DFT results

[PBEsol on rescaled r²SCAN geometries] cubic RhAl (Pm-3m), free-standing (111) slab, 1.12 nm thick,, conduction along [1-21] at 300 K, 13 layers of atoms, each face ending in aluminum (remark: not checked against measurements): ballistic conductance per width (Fermi level shifted by -0.2 eV) = 8.61 G₀/nm, ballistic conductance per width (Fermi level shifted by -0.1 eV) = 8.50 G₀/nm, ballistic conductance per width (Fermi level shifted by +0.1 eV) = 7.76 G₀/nm, ballistic conductance per width (Fermi level shifted by +0.2 eV) = 5.73 G₀/nm
[r²SCAN on HSE06 geometries] diamond cubic Si (Fd-3m), interstitial Pt, charge +1, spin 1/2, about C2h symmetry, nucleus: Si with 4 Si at 2.32 to 2.58 Å and 1 Pt at 2.39 Å, with the most spin, mean of 2 alike (remark: probably depends on the cell's size; the isotropic part lacks core polarization): isotropic ²⁹Si hyperfine coupling a = -19.4 MHz, axial ²⁹Si hyperfine coupling b (A∥ = a + 2b) = -11.2 MHz
[r²SCAN ΔSCF on r²SCAN+rVV10 geometries] clean (110)-oriented NiAl surface, Br atom (bonded to Al and 2 Ni of the surface) of adsorbed atomic Br, coverage 1.08 × 10¹⁴ cm⁻² (remark: not checked against measurements): core-level Br 3d5/2 binding-energy shift (relative to Br bonded to H in gaseous HBr, after adding the adsorbate-free surface's work function) = -3.32 eV, initial-state part of the Br 3d5/2 shift (relative to Br bonded to H in gaseous HBr, after adding the adsorbate-free surface's work function) = 0.74 eV, final-state (screening) part of the Br 3d5/2 shift (relative to Br bonded to H in gaseous HBr, after adding the adsorbate-free surface's work function) = -4.06 eV
[r²SCAN-D4//ωB97X-D3(BJ)] gas-phase DEA reaction BH2(AsH3) + e⁻ → BH(AsH3) + H⁻ (remark: not checked against measurements; a ground state's spin is unsure; a species has a lower, rearranged form; the neutral has a lower form): thermochemical threshold energy at 0 K = 3.42 eV